Pt on Si's site next to S on Si's site in diamond cubic Si (space group Fd-3m) (in its lowest form at each charge) was studied in DD-r²SCAN, where its relaxation volume (charge +1, Fermi level at the valence band top) equals -4.0 Å³, its relaxation volume (charge +1, Fermi level at the conduction band bottom) equals -6.7 Å³, its slope of the formation energy with tensile biaxial strain in the (001) plane (charge +1, Fermi level at the valence band top, minimum over orientations) equals -18 meV/%, its slope of the formation energy with tensile biaxial strain in the (001) plane (charge +1, Fermi level at the valence band top, maximum over orientations) equals 56 meV/%, its slope of the formation energy with tensile strain under uniaxial stress along [110] (charge +1, Fermi level at the valence band top, minimum over orientations) equals -35 meV/% and its slope of the formation energy with tensile strain under uniaxial stress along [110] (charge +1, Fermi level at the valence band top, maximum over orientations) equals 87 meV/%.

Ar hopping between interstitial positions in TiAl (titanium aluminide) (space group #123) (highest-energy transition state of 3D migration, Ar with 3 Ti and 3 Al neighbors, host Al off-site) was studied in r2SCAN (remark: run without spin, though r2SCAN would give the crystal moments; rough, from a coarse k-mesh), where its relaxation volume equals 28.0 Å³.

A defect pair of a vacancy on the Be sublattice and a Li-for-Be substitution in bromellite (beryllium oxide) (lowest formation energy configuration for each q) was studied in HSE06 (remark: the pair may not be bound; not checked against measurements), where its relaxation volume (charge -2, Fermi level at the valence band top) equals 9.3 Å³, its relaxation volume (charge -2, Fermi level at the conduction band bottom) equals -6.7 Å³, its slope of the formation energy with tensile biaxial strain in the (001) plane (charge -2, Fermi level at the valence band top) equals -412 meV/% and its slope of the formation energy with tensile strain under uniaxial stress along [100] (charge -2, Fermi level at the valence band top) equals -155 meV/%.

Ir on Ga's site in wurtzite GaN (space group P63mc) (in its lowest form at each charge) was studied in DD-r²SCAN (remark: not checked against measurements), where its relaxation volume (charge 0) equals 4.9 Å³, its slope of the formation energy with tensile biaxial strain in the (001) plane (charge 0) equals -161 meV/%, its slope of the formation energy with tensile strain under uniaxial stress along [100] (charge 0, minimum over orientations) equals -76 meV/% and its slope of the formation energy with tensile strain under uniaxial stress along [100] (charge 0, maximum over orientations) equals -43 meV/%.

Within HSE06, a defect pair of a Ca-for-Al substitution and a C-for-N substitution in AlN (aluminum nitride) (lowest formation energy configuration for each q) (remark: the pair may not be bound; not checked against measurements) is found to have a relaxation volume (charge -2, Fermi level at the valence band top) of 17.1 Å³, a relaxation volume (charge -2, Fermi level at the conduction band bottom) of 3.1 Å³, a slope of the formation energy with tensile biaxial strain in the (001) plane (charge -2, Fermi level at the valence band top) of -683 meV/% and a slope of the formation energy with tensile strain under uniaxial stress along [100] (charge -2, Fermi level at the valence band top) of -242 meV/%.

Sc on Si's site in 3C-SiC (space group F-43m) (in its lowest form at each charge) was studied in HSE06 (remark: the spin is unsure; not checked against measurements), where its relaxation volume (charge +1, Fermi level at the valence band top) equals 9.2 Å³, its relaxation volume (charge +1, Fermi level at the conduction band bottom) equals 8.8 Å³, its slope of the formation energy with tensile biaxial strain in the (001) plane (charge +1, Fermi level at the valence band top, minimum over orientations) equals -185 meV/%, its slope of the formation energy with tensile biaxial strain in the (001) plane (charge +1, Fermi level at the valence band top, maximum over orientations) equals -173 meV/%, its slope of the formation energy with tensile strain under uniaxial stress along [110] (charge +1, Fermi level at the valence band top, minimum over orientations) equals -101 meV/% and its slope of the formation energy with tensile strain under uniaxial stress along [110] (charge +1, Fermi level at the valence band top, maximum over orientations) equals -91 meV/%.

Within r2SCAN, a defect pair of a vacancy on the Si sublattice and an As-for-Si substitution in alpha-quartz silica (lowest formation energy configuration for each q) (remark: depends on the cell's size; not checked against measurements) is found to have a relaxation volume (charge +1, Fermi level at the valence band top) of -6.8 Å³ and a relaxation volume (charge +1, Fermi level at the conduction band bottom) of 8.2 Å³.

Within DD-r²SCAN, a Be-for-Al substitution in AlAs (aluminum arsenide) (lowest formation energy configuration for each q) (remark: not checked against measurements) is found to have a relaxation volume (charge -1, Fermi level at the valence band top) of -10.4 Å³, a relaxation volume (charge -1, Fermi level at the conduction band bottom) of -7.5 Å³, a slope of the formation energy with tensile biaxial strain in the (001) plane (charge -1, Fermi level at the valence band top) of 53 meV/% and a slope of the formation energy with tensile strain under uniaxial stress along [110] (charge -1, Fermi level at the valence band top) of 26 meV/%.

A defect pair of a vacancy on the Ge sublattice and a Sb-for-Ge substitution in rutile germanium dioxide (space group #136) (lowest formation energy configuration for each q) was studied in DD-r²SCAN (remark: not checked against measurements), where its relaxation volume (charge -2, Fermi level at the valence band top) equals 11.8 Å³ and its relaxation volume (charge -2, Fermi level at the conduction band bottom) equals -4.9 Å³.

Interstitial Ge in c-boron nitride (at the global minimum of its migration energy profile) was studied in PBEsol (remark: not checked against measurements), where its relaxation volume (charge 0) equals 21.0 Å³.

Within r²SCAN (VASP), Ga replacing Al at the coherent twin interface with (111) twin plane in Al3Sc (scandium trialuminide) (space group #221) (twin and matrix are mirror images) is found to have a relaxation volume (far from the fault) of -0.2 Å³.

A defect pair of a Ti-for-Zr substitution and a F-for-O substitution in baddeleyite (zirconia) (lowest formation energy configuration for each q) was studied in r2SCAN (remark: not checked against measurements), where its relaxation volume (charge +1, Fermi level at the valence band top) equals -6.0 Å³, its relaxation volume (charge +1, Fermi level at the conduction band bottom) equals -5.8 Å³, its slope of the formation energy with tensile biaxial strain in the (001) plane (charge +1, Fermi level at the valence band top) equals 119 meV/% and its slope of the formation energy with tensile strain under uniaxial stress along [100] (charge +1, Fermi level at the valence band top) equals 54 meV/%.

Within HSEsol, Al on Si's site next to Mg on Si's site in β-Si3N4 (space group P63/m) (in its lowest form at each charge) (remark: not checked against measurements) is found to have a relaxation volume (charge 0) of 10.4 Å³.

A defect pair of a vacancy on the O sublattice and a C-for-O substitution in ZrSiO4 (zirconium silicate) (space group #141) (at the global minimum of its migration energy profile) was studied in r2SCAN (remark: not checked against measurements), where its relaxation volume (charge -2, Fermi level at the valence band top) equals 5.8 Å³ and its relaxation volume (charge -2, Fermi level at the conduction band bottom) equals -3.1 Å³.

Within r2SCAN, a defect pair of a N antisite on the O site and a C-for-N substitution in sinoite (disilicon dinitride oxide) (lowest formation energy configuration for each q) (remark: not checked against measurements) is found to have a relaxation volume (charge -1, Fermi level at the valence band top) of 9.9 Å³ and a relaxation volume (charge -1, Fermi level at the conduction band bottom) of -0.7 Å³.

Within r2SCAN, S hopping between interstitial positions in W (tungsten) (space group #223) (at the top of the highest barrier on the 3D diffusion pathway, 5 W neighboring S) (remark: rough, from a coarse k-mesh) is found to have a relaxation volume of 16.9 Å³.